First-principles data

TiV2Au (Ama2) / r²SCAN / largest magnetic moment from the spin density integrated over an atomic sphere: 1.42 Bohr magnetons / average spin splitting within 1 eV below the valence band maximum: 0.090 eV / mean spin-splitting energy over the first 1 eV of the unoccupied bands: 0.13 eV / maximum spin polarisation of the current: 30 % / energy difference E_non-AM − EAM between the most stable non-altermagnetic and altermagnetic orders: 3.3 meV per magnetic atom
Mn4ZnGeN2 (P-6m2) / r²SCAN / largest magnetic moment from the spin density integrated over an atomic sphere: 3.22 Bohr magnetons / energy difference E_non-AM − EAM between the most stable non-altermagnetic and altermagnetic orders: -160 meV per magnetic atom
Cs3IrCl7 (P4/mbm) / r2SCAN+rVV10 / largest magnetic moment from the spin density integrated over an atomic sphere: 0.54 Bohr magnetons / energy difference E_non-AM − EAM between the most stable non-altermagnetic and altermagnetic orders: -5.7 meV per magnetic atom
ScZrMoO6 (P42nm) / r2SCAN+U / largest magnetic moment from the spin density integrated over an atomic sphere: 0.55 Bohr magnetons / energy difference E_non-AM − EAM between the most stable non-altermagnetic and altermagnetic orders: -2.3 meV per magnetic atom
NbFePd6 (P4/mmm) / r²SCAN / largest magnetic moment from the spin density integrated over an atomic sphere: 3.59 Bohr magnetons
BiMoO4 (Pnc2) / r2SCAN+U / largest magnetic moment from the spin density integrated over an atomic sphere: 0.47 Bohr magnetons / energy difference E_non-AM − EAM between the most stable non-altermagnetic and altermagnetic orders: -4.6 meV per magnetic atom
MnTi2NbO8 (Cmmm) / r2SCAN+U / largest magnetic moment from the spin density integrated over an atomic sphere: 3.35 Bohr magnetons
Mg3FeO4 (Fmmm) / r2SCAN+U / largest magnetic moment from the spin density integrated over an atomic sphere: 3.43 Bohr magnetons
V4GaSiN2 (P-6m2) / r²SCAN / largest magnetic moment from the spin density integrated over an atomic sphere: 0.82 Bohr magnetons / energy difference E_non-AM − EAM between the most stable non-altermagnetic and altermagnetic orders: -5.2 meV per magnetic atom
C3H6MnN4O4 (Pca21) / r2SCAN+rVV10 / largest magnetic moment from the spin density integrated over an atomic sphere: 4.20 Bohr magnetons / average spin splitting within 1 eV below the valence band maximum: 0.001 eV / mean spin-splitting energy over the first 1 eV of the unoccupied bands: 0.004 eV / energy difference E_non-AM − EAM between the most stable non-altermagnetic and altermagnetic orders: 0.1 meV per magnetic atom
BaSr3Co4O12 (P1) / r2SCAN+U / largest magnetic moment from the spin density integrated over an atomic sphere: 0.93 Bohr magnetons
SrLa2Mn6Ge6 (I4/mmm) / r²SCAN / largest magnetic moment from the spin density integrated over an atomic sphere: 3.74 Bohr magnetons / energy difference E_non-AM − EAM between the most stable non-altermagnetic and altermagnetic orders: -4.1 meV per magnetic atom
CrPd6Cu5 (Cmmm) / r²SCAN / largest magnetic moment from the spin density integrated over an atomic sphere: 3.17 Bohr magnetons
LiIn2TiCl6 (P-1) / r2SCAN+U / largest magnetic moment from the spin density integrated over an atomic sphere: 0.83 Bohr magnetons
AgBiFe2O6(O2) (P1) / r2SCAN+U / largest magnetic moment from the spin density integrated over an atomic sphere: 3.79 Bohr magnetons
YTaGe (I4/mmm) / r²SCAN / largest magnetic moment from the spin density integrated over an atomic sphere: 0.18 Bohr magnetons
V2CrRh5 (Pbam) / r²SCAN / largest magnetic moment from the spin density integrated over an atomic sphere: 2.75 Bohr magnetons / energy difference E_non-AM − EAM between the most stable non-altermagnetic and altermagnetic orders: -54 meV per magnetic atom
Ba4ZnIr3O12 (R-3m) / r²SCAN / largest magnetic moment from the spin density integrated over an atomic sphere: 0.66 Bohr magnetons
NbMn2P12 (C2/c) / r²SCAN / largest magnetic moment from the spin density integrated over an atomic sphere: 0.48 Bohr magnetons
MgNb2Co2 (P4/mbm) / r²SCAN / largest magnetic moment from the spin density integrated over an atomic sphere: 1.03 Bohr magnetons / average spin splitting within 1 eV below the valence band maximum: 0.049 eV / mean spin-splitting energy over the first 1 eV of the unoccupied bands: 0.077 eV / energy difference E_non-AM − EAM between the most stable non-altermagnetic and altermagnetic orders: 8.0 meV per magnetic atom
Na2V(CO3)(SO4) (P21/m) / r2SCAN+U / largest magnetic moment from the spin density integrated over an atomic sphere: 2.24 Bohr magnetons
La3GaCrS7 (P63) / r²SCAN / largest magnetic moment from the spin density integrated over an atomic sphere: 3.36 Bohr magnetons / energy difference E_non-AM − EAM between the most stable non-altermagnetic and altermagnetic orders: -149 meV per magnetic atom
VCoPt (Cmcm) / r²SCAN / largest magnetic moment from the spin density integrated over an atomic sphere: 1.75 Bohr magnetons
BaFeN3 (Cmcm) / r²SCAN / largest magnetic moment from the spin density integrated over an atomic sphere: 2.45 Bohr magnetons